silver copper selenide(010) slab (C2/m, no. 12) | r2SCAN (remark: may be polar) | surface formation energy 0.34 J/m^2
CsVO₂Cl₂(111) slab (Pnma, no. 62) | r²SCAN+rVV10 | surface formation energy 0.24 J/m^2
zirconium(II) bromide(101) slab (P1̄, no. 2) | r²SCAN+rVV10 | surface formation energy 0.22 J/m^2
strontium metatantalate(001) slab (I4/mmm, no. 139) | r2SCAN (remark: may be polar) | surface formation energy 1.41 J/m^2
TaPt₃(010) slab (Pmmn, no. 59) | r2SCAN | surface formation energy 1.96 J/m^2
CsB₂C₄N(100) slab (Amm2, no. 38) | r²SCAN+rVV10 | surface formation energy 0.43 J/m^2
aluminium orthovanadate(112) slab (Cmcm, no. 63) | r2SCAN | surface formation energy 0.69 J/m^2
BaAlTaO₅(001) slab (Cmce, no. 64) | r2SCAN | surface formation energy 0.34 J/m^2
ordered Ga₂Sn₀.₅Ge₀.₅S(102) slab (I4̄, no. 82) | r2SCAN | surface formation energy 0.63 J/m^2
WAl₃(203̄) slab (C2/m, no. 12) | r2SCAN | surface formation energy 2.00 J/m^2
kesterite Ag₂CdSnSe₄(103) slab | r²SCAN+rVV10 (remark: perhaps lowered by a distortion) | surface formation energy 0.53 J/m^2
Be2GeTe4 (I-4), (114) surface | r²SCAN+rVV10 | surface formation energy 0.58 J/m^2